Computed values

SrSiN2 (space group P21/c), (100) surface, ending in Sr over 2 N, from the bulk band edges by HSE06 hybrid DFT => VBM depth below vacuum 2.68 eV
orthorhombic CsCaI3(100), 2 I termination above Cs, from the bulk band edges by r2SCAN+rVV10 => VBM depth below vacuum 7.02 eV
Rb2GeB4O9(100) (space group P21, monoclinic), O termination above O, from the bulk band edges by r2SCAN meta-GGA => VBM depth below vacuum 5.93 eV
Sr2SiTe2S2(10-1) (space group P21/m, monoclinic), Sr termination above Te, from the bulk band edges by HSE06 hybrid DFT => VBM depth below vacuum 4.34 eV
Zr(C2O4)(OH)2(110) (space group C2/c, monoclinic), O termination above CH, from the bulk band edges by r2SCAN meta-GGA => VBM depth below vacuum 6.25 eV
LaCuMgFeO6(010) (space group Pc, monoclinic), 2 O termination above MgO, from the bulk band edges by r2SCAN meta-GGA => VBM depth below vacuum 6.44 eV
CuSbOSe(110) (space group Aem2, orthorhombic), Sb termination above Se, from the bulk band edges by r2SCAN meta-GGA => VBM depth below vacuum 4.80 eV
BaSeF(10-1) (space group C2/m, monoclinic), Ba termination above Se, from the bulk band edges by r2SCAN+rVV10 => VBM depth below vacuum 4.22 eV
Ag3PO4 (space group I-42m), (110) surface, ending in half a plane of Ag over O, from the bulk band edges by HSE06 hybrid DFT => VBM depth below vacuum 7.23 eV
BaSrTi2O6 (space group P4/mmm), (001) surface, ending in TiO2 over SrO, from the bulk band edges by HSE06 hybrid DFT => VBM depth below vacuum 7.24 eV
CuFe2InSe4(110) (space group I-42m, tetragonal), CuInSe2 termination above Se, from the bulk band edges by r2SCAN meta-GGA => VBM depth below vacuum 4.73 eV
YBO3 (space group Cmcm), (110) surface, ending in O over B and Y2BO5, from the bulk band edges by r2SCAN meta-GGA => VBM depth below vacuum 6.44 eV
Pb4ZrTi3O12(100) (space group I4mm, tetragonal), half a plane of Pb4O4 termination above ZrTi3O8, from the bulk band edges by r2SCAN meta-GGA => VBM depth below vacuum 5.35 eV
Ag2SbBS4(110) (space group Pmn21, orthorhombic), BS termination above S, from the bulk band edges by r2SCAN meta-GGA => VBM depth below vacuum 5.65 eV
Na3BS3 (space group C2/c), (001) surface, ending in half a plane of Na over BS3, from the bulk band edges by r2SCAN meta-GGA => VBM depth below vacuum 3.99 eV
Sr3Te2S(10-11) (space group P-3m1, trigonal), half a plane of Sr termination above Te, Sr and S, from the bulk band edges by r2SCAN+rVV10 => VBM depth below vacuum 4.19 eV